DFT results

1. MgIn2Se4 [I-4]: r2SCAN50 theoretical band gap 4.60 eV
2. tetragonal ordered Hf0.5Zr1.5P [I4mm]: DFT (LDA) density of states within about 0.2 eV of the Fermi energy 0.566 states/eV per atom
3. trigonal S2 Se4 Zr3 [P-3m1]: GFN1-xTB (tight binding) (remark: doubtful: it relaxed to a cell whose proportions differ from the given one's by over 8%) theoretical band gap 0.09 eV
4. trigonal Sc3In2GaN6 (scandium indium gallium nitride) [P3m1]: DFT-PBEsol volume 14.1 Å³/atom